DFT results

With DFT (PBEsol), we obtain for Ba₂CdH₆ in P3̄m1 (keeping the Ba₂MgH₆ lattice) (remark: doubtful) a static relative permittivity of 17.4.